We ran DFT-HSE06 on an N vacancy near the interface of Si<sub>3</sub>N<sub>4</sub> on polar GaN surfaces (1.8 Å deep in a-Si<sub>3</sub>N<sub>4</sub> on N-face GaN (000-1), interface 2, 3 Si neighbours) (remark: one site in one model; this method missed its lab check) and found that its isotropic Si-29 hyperfine coupling of the atom with the most spin (charge state 0) is -446.8 MHz. We ran DFT-HSE06 on Na_i near the SiO<sub>2</sub>/Si<sub>3</sub>N<sub>4</sub> interface (d = 4.4 Å from interface 2 into a-Si<sub>3</sub>N<sub>4</sub>, bonding: 4 N (q = +1), 4 N (q = -1)) (remark: one site in one model; this method missed its lab check) and found that its isotropic Si-29 hyperfine coupling of the atom with the most spin (charge state 0) is -306.5 MHz. When an N vacancy complexed with added hydrogen near the interface of a Si<sub>3</sub>N<sub>4</sub> film with its Si(001) substrate (3.7 Å into the a-Si<sub>3</sub>N<sub>4</sub> from interface 1) is calculated with DFT-HSE06 (remark: one site in one model; this method missed its lab check), the isotropic Si-29 hyperfine coupling of the atom with the most spin (charge state -1) is -199.0 MHz. When a Si vacancy with added H near the interface of HfO2 on Si(001) (3.1 Å into the Si from interface 1, the upper (001) face of Si against HfO2) is calculated with DFT-HSE06 (remark: one site in one model; the passivant doesn't stay bonded at the defect; the defect moves or rebonds away from this site; its depth differs with its charge; this method missed its lab check), the isotropic Si-29 hyperfine coupling of the atom with the most spin (charge state +2) is -446.0 MHz. When a C vacancy near the interface of nitrided SiO2 on the polar faces of 4H-SiC (0.8 Å into the 4H-SiC from interface 2, the C face, (000-1), of 4H-SiC against nitrided SiO2, at a site bonded to 1 O + 3 Si) is calculated with DFT-HSE06 (remark: one site in one model; this method missed its lab check), the isotropic Si-29 hyperfine coupling of the atom with the most spin (charge state -1) is -452.9 MHz. When interstitial H near the interface of HfO2/SiO2 on Si(110) (1.2 Å into the Si from interface 1, the upper (110) face of Si against SiO2, bonded to 1 O at charge +1, bonded to 1 Si at charge -1) is calculated with DFT-HSE06 (remark: one site in one model; this method missed its lab check), the isotropic Si-29 hyperfine coupling of the atom with the most spin (charge state 0) is -250.5 MHz. We ran DFT-HSE06 on interstitial hydrogen near the interface between SiO<sub>2</sub> and Si(111) (d = 5.2 Å from interface 1 into a-SiO<sub>2</sub>, bonding: 1 H (q = +1), 1 H (q = -1)) (remark: one site in one model; its rebonding leaves an atom further out short of a bond; the defect moves or rebonds away from this site; this method missed its lab check) and found that its isotropic Si-29 hyperfine coupling of the atom with the most spin (charge state 0) is -261.9 MHz. When Au on Si's site with added H near the interface of SiO2 on Si0.75Ge0.25(001) strained to Si (depth in Si<sub>0.75</sub>Ge<sub>0.25</sub> = 3.6 Å, relative to interface 1) is calculated with DFT-HSE06 (remark: one site in one model; this method missed its lab check), the isotropic Si-29 hyperfine coupling of the atom with the most spin (charge state +1) is -139.0 MHz. When a missing Si atom close to the Al<sub>2</sub>O<sub>3</sub>/Si(001) heterointerface (3.0 Å into the Si from interface 2, the lower (001) face of Si against Al2O3, at a site bonded to 4 Si) is calculated with DFT-HSE06 (remark: one site in one model; this method missed its lab check), the isotropic Si-29 hyperfine coupling of the atom with the most spin (charge state -1) is -332.8 MHz. When an OH-decorated O vacancy near the interface of Si<sub>4</sub>O<sub>5</sub>N<sub>2</sub> on an Si(001) substrate (0.3 Å into the a-Si<sub>4</sub>O<sub>5</sub>N<sub>2</sub> from interface 1) is calculated with DFT-HSE06 (remark: one site in one model; its depth differs with its charge; this method missed its lab check), the isotropic Si-29 hyperfine coupling of the atom with the most spin (charge state 0) is -287.0 MHz. We ran DFT-HSE06 on an O vacancy near the interface of orthorhombic HfO2(100) on amorphous SiO2 (4.6 Å into the amorphous SiO2 from interface 2, at a site bonded to 2 Si) (remark: one site in one model; this method missed its lab check) and found that its isotropic Si-29 hyperfine coupling of the atom with the most spin (charge state +1) is -1196.5 MHz.